Computed values

BaIn₂Te₂S₂ (Cccm, orthorhombic), (011) facet
functional: the study of adsorption in HSE06 (starting from r2SCAN+rVV10's structures)
adsorption energy of O by HSE06: 1.57 eV
adsorption energy of S by HSE06: 0.11 eV
adsorption energy of O less that of S by HSE06: 1.46 eV

C₆H₁₂O₈·H₂O (C2/c, monoclinic)
functional: HSE06 hybrid DFT
theoretical least direct gap: 7.00 eV

cubic Na3SbSe4 (I-43m)
functional: r2SCAN+rVV10
magnetic moment: 0.00 μB per atom

Pd₃P (Pnma, orthorhombic), (101) facet
functional: the study of adsorption in HSE06+D4 (starting from r2SCAN's structures)
adsorption energy of OH by HSE06+D4: 0.13 eV
adsorption energy of O by HSE06+D4: 0.66 eV
adsorption energy of O less that of OH by HSE06+D4: 0.53 eV

Mg₃Hg₂Se₅ (I4̄m2, tetragonal)
functional: r2SCAN+rVV10
density: 5.31 g/cm³
energy above competing phases: 32 meV/atom
cohesive energy: 3.00 eV/atom

WSb2O6 (P-1)
functional: r2SCAN meta-GGA
shear modulus: 36 GPa
Young's modulus: 87 GPa

CaGa₄O₇ (C2/c, monoclinic)
functional: an optimally tuned hybrid (PBE-based, with a spin-orbit correction)
theoretical excess of the least direct gap over the band gap, by the optimally tuned hybrid: 0.00 eV

U₂RhGa₃ (P6₃/mmc, hexagonal)
functional: r2SCAN meta-GGA
shear modulus: 65 GPa
Young's modulus: 164 GPa

ScNiCu (Cmcm)
functional: r2SCAN meta-GGA
volume: 14.5 Å³ per atom

Nb₃AlC₂ (P6₃/mmc, hexagonal)
functional: r2SCAN+rVV10
shear modulus: 151 GPa
Young's modulus: 367 GPa

Zr₂Si₃ (Fmmm, orthorhombic)
functional: r2SCAN meta-GGA
volume: 17.1 Å³ per atom

Nd₄As₃S (I4/mmm, tetragonal)
functional: r2SCAN+rVV10
bulk modulus: 82 GPa